{"compound": "tetragonal ZrH₂", "method": "DFT (PBEsol)", "elastic Debye temperature [K]": 398.7}